According to PBEsol, NiLa3O in Pm-3m has a N(E) within ~0.2 eV of E_F of 1.289 states/eV per atom. At the r2SCAN level, CaCu4As2 in R-3m ([0001]–[1-100] shear strain: +2.25%) shows a lowest ω_opt(Γ) (< 0 if imaginary) of 65.21 cm⁻¹. At the r²SCAN+D3(BJ) level, KGeO6I in P312 (+2.4% [1-100] uniaxial strain, lateral dimensions fixed) shows a theoretical minimum vertical band gap of 3.360 eV. At the HSE06 level, BiAsSeTe2 in R-3m shows a m_e* of 0.10 m₀.